{"compound": "diamond-cubic Ge", "system": "substitutional Rh, 1 of 32 replaced", "method": "r2SCAN meta-GGA", "calculated maximum gap around the Fermi energy [eV]": 0.202, "calculated gap between the highest occupied and lowest unoccupied levels [eV]": 0.000}
{"compound": "Ga2AsSb", "space_group": "P1", "system": "Sn substituting for Ga (site 4 of 4), 1 in 16", "method": "HSE06 hybrid DFT", "calculated maximum gap around the Fermi energy [eV]": 0.511, "calculated gap between the highest occupied and lowest unoccupied levels [eV]": 0.000, "observed": "undoped GaAs0.5Sb0.5 (alloy, F-43m): band gap = 0.81 eV"}
{"compound": "tugtupite (Na4BeAlSi4O12Cl)", "system": "neutral Si self-interstitial, supercell size: 46 atoms", "method": "r2SCAN meta-GGA", "calculated maximum gap around the Fermi energy [eV]": 2.474, "calculated gap between the highest occupied and lowest unoccupied levels [eV]": 2.003}
{"compound": "LiNbO3-type MgTiO3", "space_group": "R3c", "system": "Pb substituting for Ti, 1 in 8", "method": "vdW-DF", "calculated maximum gap around the Fermi energy [eV]": 2.827, "calculated gap between the highest occupied and lowest unoccupied levels [eV]": 2.827, "observed": "undoped MgTiO3 (geikielite, R-3): band gap = 3.7 eV"}